First-principles data

1. SiMe3F adsorbed on Si(100)-(2×1), with one OH and one H on each dimer, and every OH on the same side of the row, adsorbed as the whole molecule, 0.85 per square nanometre: RPBE-D3//r²SCAN+rVV10 (remark: not checked against measurements) E_ads (negative for stable adsorption) -0.40 eV
2. Si–Si scission by HF2⁻(aq) at SiF-Si in the Si(100) cluster model (dimer backbond, H-terminated Si9 cage), associative pathway, 3 additional explicit waters, etchant concentration 1 mol/L: ωB97M-V/C-PCM//B3LYP-D4 (remark: this method missed its lab check; no saddle was found, so a constrained structure stands in for it) free energy of the third transition state (Si–F bond forming, hydrogen transfer) with respect to the isolated reactants at 25 °C 67.2 kJ mol⁻¹
3. pristine α-Al2O3(0001), surface Al atom (bonded to 3 O, and to N of the adsorbate; 0.4 Å above the adsorbate-free surface's top heavy atom) beside intact adsorbed trisilylamine, adsorbed at an areal density of 0.73/nm²: r²SCAN ΔSCF on r²SCAN+rVV10 geometries (remark: its lab check passed, but had no case like this; at best metastable, as a reacted form is lower) Al 2p3/2 BE shift from the substrate signal -0.01 eV, initial-state contribution to the Al 2p3/2 core-level shift relative to the substrate peak -0.23 eV, final-state (screening) contribution to the Al 2p3/2 binding energy shift from the substrate line 0.22 eV
4. bare Ge(100), with buckled dimers (p(2×2)), surface Ge atom (bonded to 3 Ge, and to O of the adsorbate; 0.7 Å below the adsorbate-free surface's top heavy atom) beside intact adsorbed MeOH, coverage 0.78 per nm²: r²SCAN+rVV10 smallest bond length d(Ge–Ge) 2.47 Å, maximum Ge–Ge bond length 2.55 Å, Ge–O(ads) bond length 2.13 Å
5. aqueous cleavage of the Si-N bond of Si(NH2)2(OH)-NHSiH3 (a cluster model of silicon nitride) by NH2OH (by its O), associative pathway, 3 additional explicit waters, etchant concentration 1 mol/L: ωB97M-V/SMD//B3LYP-D4 (remark: this method missed its lab check; the change with temperature is unreliable; probably overstates the barrier, as another protonated group would leave first; ωB97M-V's Si-N barriers are far below those from measured etch rates) free energy of activation ΔG_act (80 °C, max. rise from reactants or any prior minimum) 70.7 kJ mol⁻¹, log₁₀(k_TST/s⁻¹) per bond (80 °C, [etchant] = 1 M) 2.4
6. an isolated pair of neutral Mg and In atoms, lowest electronic state found, relative to the separate atoms: scalar-relativistic CCSD(T) (remark: not checked against measurements) V(r = 1.1 Å) 66.66 eV, V(r = 1.2 Å) 43.94 eV, V(r = 1.3 Å) 29.82 eV, V(r = 1.4 Å) 20.75 eV, V(r = 1.5 Å) 14.76 eV, V(r = 1.6 Å) 10.67 eV
7. R-type 2L-MoS2 in a sliding-induced stacking transition from AbA BcB to AbA CaC, 2 GPa out-of-plane compression, bottom-to-top site notation, anions capitalized: r²SCAN+rVV10 (remark: this method missed its lab check) width of a shear domain wall in the Frenkel–Kontorova model 3.11 nm
8. dissociation of gas-phase CuCl(PH3) on electron capture into neutral Cl and a loose fragment complex of overall formula Cu(PH3)⁻: CCSD(T)//ωB97X-D3(BJ) (remark: not checked against measurements) thermochemical reaction threshold ΔE(0 K) 4.17 eV
9. hydrogen-covered Si(001) with a (2×1) reconstruction, reaction GeH3SiH3(g) + H* → GeH3* + SiH4(g) (exchange with a surface group; the molecule's Ge atom gives one of its own H atoms to the leaving group, and takes the surface's) at a surface Ge atom next to Ge, cell area 2.36 nm²: r²SCAN+rVV10 (remark: not checked against measurements) energy barrier relative to the adsorbed reactants 1.56 eV, ΔE_TS (vs. separated reactants) 1.21 eV, back-reaction barrier from the surface-bound products 1.78 eV, overall activation energy (maximum energy increase from any state to any later state, including desorption) 1.56 eV
10. polar orthorhombic (Pca21) ZrO2 with Ti on 12.5% of the cation sites, stress-free, one quasi-random Zr28Ti4O64 cell: r²SCAN+rVV10 (remark: not checked against measurements; uncertain, as one strain is very soft) polycrystalline bulk modulus in the Hill approximation 149 GPa, VRH shear modulus 97 GPa
11. bare Pt(111) slab, one impact of a neutral 6.8 eV Xe atom, impact at 45° to the surface normal on a slab at 0 K, incoming line at perpendicular distances of 0.44 and 1.89 Å from two uppermost Pt atoms: r²SCAN molecular dynamics (remark: one trajectory, not a mean) maximum penetration depth of Xe below the topmost surface atom (negative if above it) -1.82 Å, shortest distance reached between the projectile and any platinum atom 2.21 Å, maximum Pt recoil energy in the slab 1.46 eV
12. Zn_Ir defect 1.8 Å below the Ir(100) surface: BEEF-vdW on rescaled rev-vdW-DF2 geometries (remark: the same calculation in rev-vdW-DF2 missed its lab check on pure metals; the real surface reconstructs, unlike this one) substitution energy of Zn for Ir relative to bulk Zn and bulk Ir -0.01 eV, energy change on moving the impurity to this site from an equivalent site 3.8 Å below the surface -0.02 eV
13. reaction N2* → 2 N* on Si-terminated TiSi(210) (axes b < c < a): RPBE//rev-vdW-DF2 (remark: not checked against measurements) ΔE of reaction with adsorbates at infinite separation -1.17 eV
14. polar orthorhombic (Pca21) Hf0.5Zr0.5O2 with Lu on 12.5% of the cation sites and Ta on 12.5% of the cation sites, stress-free, one quasi-random Hf12Zr12Lu4Ta4O64 cell, uniform polarization reversal through the tetragonal structure: r²SCAN+rVV10 mean anion displacement relative to the cations 0.572 Å, mean effective charge of an anion over its switching displacement -1.96 e
15. amorphous phase of In-Ga-Zn-O with 2:1:3 cation stoichiometry, Ga atom (bonded to 4 O at 1.83 to 1.87 Å), non-defective cell, melt-quench realization 2: HSE06 on r²SCAN geometries (remark: such values missed their lab check; a learned potential made the glass) nuclear quadrupole coupling constant C_Q of ⁷¹Ga -8.8 MHz
16. unsupported (112) nanosheet comprising 8 cationic layers of t-HfO2 (P42/nmc), NH3 adsorbed on both surfaces at 3 per 36 Å² each, indexed to lattice parameters 3.6, 3.6 and 5.2 Å: one-shot HSE06 on r²SCAN+rVV10 orbitals and geometries (remark: not checked against measurements) relative energy of the parent bulk polymorph, referenced to bulk monoclinic P21/c 155.5 meV per cation
17. the reaction Si(CH3)3(N(C(CH3)(NCH3))(CH3))* → Me-amd* + Si(CH3)3* on Cu(111), Me-amd: N,N'-dimethylacetamidinate: rev-vdW-DF2 (remark: not checked against measurements) ΔE of reaction with adsorbates at infinite separation -0.01 eV
18. I-loss channel forming LaCl2⁻ in DEA to gaseous LaCl2I: B2GP-PLYP-D3(BJ)//ωB97X-D3(BJ) (remark: not checked against measurements; includes a large, rough spin-orbit shift) thermochemical reaction threshold ΔE(0 K) 2.65 eV
19. gaseous GaMe(hfac), name: (hexafluoroacetylacetonato)(methyl)gallium: ωB97X-D3(BJ) ZPVE 2.804 eV
20. amorphous phase of In-Ga-Zn-O with 2:1:1 cation stoichiometry, H atom (of a hydroxyl; nearest O at 0.977 and 2.00 Å; its O has In at 2.18 Å (which has 5 O), In at 2.28 Å (6 O), In at 2.38 Å (5 O)) at interstitial H (charge +1; as a hydroxyl; nearest metals In at 2.6 Å, Ga at 2.6 Å, In at 2.7 Å, Ga at 2.8 Å and In at 2.8 Å): HSE06 on r²SCAN geometries (remark: such values missed their lab check, which had only other elements; a learned potential made the glass) ²H C_Q 0.263 MHz, electric field gradient asymmetry parameter 0.04
21. (La,Gd):ZrO2, tetragonal P42/nmc, 3.12% La plus 3.12% Gd cation-site substitution with compensating vacancies on 1.56% of O sites, stress-free, Zr30LaGdO63 SQS supercell, one configuration: r²SCAN+rVV10 effective coordination number of oxygen 3.3, average length of bonds to O 2.161 Å
22. wurtzite Al0.75Sc0.25N with Mg on 2.08% of the cation sites and O on 2.08% of the anion sites, stress-free, one quasi-random Al35Sc12MgN47O cell: r²SCAN+rVV10 mean Z* of N normal to the c axis -2.70 e, mean Born effective charge of nitrogen parallel to the c axis -2.84 e, mean Z* of O normal to the c axis -2.27 e, mean Born effective charge of oxygen parallel to the c axis -2.56 e
23. hydroxylated (-111) surface of monoclinic ZrO2 with 4.5 bridging OH groups per nm², F atom (in C2F3O2; bonded to C; one of 3 alike) of the adsorbed product of the step OH* + CF3COOH → O2CCF3* + H2O, adsorbed at an areal density of 0.75/nm²: PBEsol ΔSCF on r²SCAN+rVV10 geometries (remark: its lab check passed, but had no case like this; the product may have lower forms) F 1s XPS peak position on a binding-energy scale zeroed at the adsorbate-free surface's vacuum level and calibrated with one measured line 693.03 eV
24. gaseous FeBr(CO)2, name: bromodicarbonyliron: r²SCAN-D4//ωB97X-D3(BJ) (remark: a ground state's spin is unsure) electronic spin-state splitting E_doublet − E_quartet -0.03 eV